Computed values

PBE+D3(BJ) predicts that Mo₂S₃Se (P3m1, #156) has a lattice constant a of 3.179 Å, a lattice constant c of 12.23 Å, a density of 5.694 g/cm³, a mean distance to the nearest neighbour of 2.421 Å, a shortest distance from S to its first shell of neighbours of 2.396 Å and a longest distance from S to its first shell of neighbours of 2.406 Å.

optB88-vdW gives Ni₃Sb₂Sn₂ (C2/m, #12) a volume of 19.2 Å³ per atom.

DFT (PBEsol) gives AlCu₂InO₄ (R-3m, #166) (+2% uniaxial strain parallel to [0001]) an energy relative to the unstrained cell of 5.088 meV/atom.

DFT (PBE) predicts that CoMn₃Si₄ (R3, #146) (-1% uniaxial strain parallel to [0001]) has a volume of 11.3 Å³ per atom.

DFT (PBE) predicts that BaSrFe4Se6 (Amm2) (spins ferromagnetic) has a net moment of 1.14 μB per atom.

SCAN gives PtCdPb (P-43m) a volume of 22.9 Å³ per atom.

PET-OMat-S (machine-learned potential) gives Cd₄HgTe₅ (R3m, #160) (biaxial ε∥ = -1.6%, (0001) plane) an energy relative to the unstrained cell of 3.716 meV/atom and a mean in-plane stress, positive in tension of -1.052 GPa.

LDA+U predicts that TiSn2GeO8 (Cmm2) (on the lattice of HfSn2GeO8) has a computed smallest direct gap of 1.471 eV.